First-principles data

r2SCAN run on LiCu3ZrSe4 [P-43m] finished: energy separation between the two highest valence bands = 0.00 eV
r²SCAN+rVV10 run on K6AuBr5 [C2/m] finished: energy separation between the two highest valence bands = 0.68 eV
r²SCAN+rVV10 run on Ba3PdBi2 [Pnma] finished: energy separation between the two highest valence bands = 0.00 eV
r2SCAN run on wurtzite MgO [P6_3mc] finished: energy separation between the two highest valence bands = 0.28 eV